According to r2SCAN shifted to the HSE06 gap, Gd₄GaSbS₉ (space group Aea2, No. 41) has a threshold energy for direct absorption of 1 per micrometer of 3.20 eV, a theoretical excess of the optical onset over the energy gap of 0.09 eV, a threshold energy for direct absorption of 10 per micrometer of 3.39 eV, a linear absorption coefficient (direct transitions, 589 nm) of 0.00 per μm and an ideal solar cell efficiency for a 0.5 μm thick absorber with direct absorption only of 2.7 %.

At the r2SCAN+rVV10 shifted to the HSE06 gap level, KHF (space group C2/m, No. 12) shows a threshold energy for direct absorption of 1 per micrometer of 8.25 eV, a theoretical excess of the optical onset over the energy gap of 0.19 eV, a threshold energy for direct absorption of 10 per micrometer of 8.67 eV, a linear absorption coefficient (direct transitions, 589 nm) of 0.00 per μm and an ideal solar cell efficiency for a 0.5 μm thick absorber with direct absorption only of 0.0 %.

At the r2SCAN+rVV10 shifted to the HSE06 gap level, C₂H₅K₂NO₅S₂ (space group P2₁/c, No. 14) shows a threshold energy for direct absorption of 1 per micrometer of 5.73 eV, a theoretical excess of the optical onset over the energy gap of 0.14 eV, a threshold energy for direct absorption of 10 per micrometer of 5.90 eV, a linear absorption coefficient (direct transitions, 589 nm) of 0.00 per μm and an ideal solar cell efficiency for a 0.5 μm thick absorber with direct absorption only of 0.0 %.

At the r2SCAN shifted to the HSE06 gap level, MgPtCm₂O₆ (space group P2₁/c, No. 14) shows a threshold energy for direct absorption of 1 per micrometer of 3.99 eV, a theoretical excess of the optical onset over the energy gap of 0.19 eV, a threshold energy for direct absorption of 10 per micrometer of 4.30 eV, a linear absorption coefficient (direct transitions, 589 nm) of 0.00 per μm and an ideal solar cell efficiency for a 0.5 μm thick absorber with direct absorption only of 0.1 %.

According to r2SCAN+rVV10 shifted to the HSE06 gap, C₁₂H₁₄CoF₂N₂O₈ (space group C2/m, No. 12) has a threshold energy for direct absorption of 1 per micrometer of 4.20 eV, a theoretical excess of the optical onset over the energy gap of 0.41 eV, a threshold energy for direct absorption of 10 per micrometer of 4.25 eV, a linear absorption coefficient (direct transitions, 589 nm) of 0.00 per μm and an ideal solar cell efficiency for a 0.5 μm thick absorber with direct absorption only of 0.0 %.

According to r2SCAN shifted to the HSE06 gap, Ti3O3N2 (space group Cmcm) has a threshold energy for direct absorption of 1 per micrometer of 2.88 eV, a theoretical excess of the optical onset over the energy gap of 0.14 eV, a threshold energy for direct absorption of 10 per micrometer of 3.32 eV, a linear absorption coefficient (direct transitions, 589 nm) of 0.00 per μm and an ideal solar cell efficiency for a 0.5 μm thick absorber with direct absorption only of 5.6 %.

At the r2SCAN+rVV10 shifted to the HSE06 gap level, C₁₄H₄Cl₂N₂O₆ (space group P2₁/c, No. 14) shows a threshold energy for direct absorption of 1 per micrometer of 3.19 eV, a theoretical excess of the optical onset over the energy gap of 0.03 eV, a threshold energy for direct absorption of 10 per micrometer of 3.30 eV, a linear absorption coefficient (direct transitions, 589 nm) of 0.00 per μm and an ideal solar cell efficiency for a 0.5 μm thick absorber with direct absorption only of 2.7 %.

At the r2SCAN+rVV10 shifted to the HSE06 gap level, Rb₂CuTaSe₄ (space group Fddd, No. 70) shows a threshold energy for direct absorption of 1 per micrometer of 3.14 eV, a theoretical excess of the optical onset over the energy gap of 0.22 eV, a threshold energy for direct absorption of 10 per micrometer of 3.37 eV, a linear absorption coefficient (direct transitions, 589 nm) of 0.00 per μm and an ideal solar cell efficiency for a 0.5 μm thick absorber with direct absorption only of 3.0 %.

According to r2SCAN shifted to the HSE06 gap, BaP2O6 (space group P21/c) has a threshold energy for direct absorption of 1 per micrometer of 8.27 eV, a theoretical excess of the optical onset over the energy gap of 0.72 eV, a threshold energy for direct absorption of 10 per micrometer of 9.00 eV, a linear absorption coefficient (direct transitions, 589 nm) of 0.00 per μm and an ideal solar cell efficiency for a 0.5 μm thick absorber with direct absorption only of 0.0 %.

According to r2SCAN shifted to the HSE06 gap, Na₂Cd(SeO₄)₂·2H₂O (space group P2₁/c, No. 14) has a threshold energy for direct absorption of 1 per micrometer of 6.00 eV, a theoretical excess of the optical onset over the energy gap of 0.86 eV, a threshold energy for direct absorption of 10 per micrometer of 6.51 eV, a linear absorption coefficient (direct transitions, 589 nm) of 0.00 per μm and an ideal solar cell efficiency for a 0.5 μm thick absorber with direct absorption only of 0.0 %.

At the r2SCAN+U shifted to the HSE06 gap level, U₃F₁₂·H₂O (space group Cm, No. 8) shows a threshold energy for direct absorption of 1 per micrometer of 3.41 eV, a theoretical excess of the optical onset over the energy gap of 0.18 eV, a threshold energy for direct absorption of 10 per micrometer of 6.97 eV, a linear absorption coefficient (direct transitions, 589 nm) of 0.00 per μm and an ideal solar cell efficiency for a 0.5 μm thick absorber with direct absorption only of 1.8 %.

According to r2SCAN shifted to the HSE06 gap, YSF (yttrium fluorosulfide) (space group Pnma, No. 62) has a threshold energy for direct absorption of 1 per micrometer of 4.50 eV, a theoretical excess of the optical onset over the energy gap of 0.33 eV, a threshold energy for direct absorption of 10 per micrometer of 4.57 eV, a linear absorption coefficient (direct transitions, 589 nm) of 0.00 per μm and an ideal solar cell efficiency for a 0.5 μm thick absorber with direct absorption only of 0.0 %.

According to r2SCAN+rVV10 shifted to the HSE06 gap, FrTl₃Cl₈ (space group P3̄m1, No. 164) has a threshold energy for direct absorption of 1 per micrometer of 3.13 eV, a theoretical excess of the optical onset over the energy gap of 0.14 eV, a threshold energy for direct absorption of 10 per micrometer of 3.51 eV, a linear absorption coefficient (direct transitions, 589 nm) of 0.00 per μm and an ideal solar cell efficiency for a 0.5 μm thick absorber with direct absorption only of 3.0 %.

According to r2SCAN+rVV10 shifted to the HSE06 gap, NH₄Al(BH₄)₄ (ammonium aluminium borohydride) (space group Fddd, No. 70) has a threshold energy for direct absorption of 1 per micrometer of 8.30 eV, a theoretical excess of the optical onset over the energy gap of 0.29 eV, a threshold energy for direct absorption of 10 per micrometer of 8.50 eV, a linear absorption coefficient (direct transitions, 589 nm) of 0.00 per μm and an ideal solar cell efficiency for a 0.5 μm thick absorber with direct absorption only of 0.0 %.

According to r2SCAN+rVV10 shifted to the HSE06 gap, BaSr₂I₆ (space group C2/m, No. 12) has a threshold energy for direct absorption of 1 per micrometer of 4.94 eV, a theoretical excess of the optical onset over the energy gap of 0.50 eV, a threshold energy for direct absorption of 10 per micrometer of 5.29 eV, a linear absorption coefficient (direct transitions, 589 nm) of 0.00 per μm and an ideal solar cell efficiency for a 0.5 μm thick absorber with direct absorption only of 0.0 %.

At the r2SCAN+rVV10 shifted to the HSE06 gap level, KBrCl₃ (space group P1, No. 1) shows a threshold energy for direct absorption of 1 per micrometer of 3.78 eV, a theoretical excess of the optical onset over the energy gap of 0.18 eV, a threshold energy for direct absorption of 10 per micrometer of 3.88 eV, a linear absorption coefficient (direct transitions, 589 nm) of 0.00 per μm and an ideal solar cell efficiency for a 0.5 μm thick absorber with direct absorption only of 0.4 %.